First-principles data

formula & symmetry & method & average nearest-neighbor distance at the 9-coordinate Si site [Å] \\
\hline
ZrTi3Co2Si2 & Pm & DFT (r2SCAN) & 2.589 \\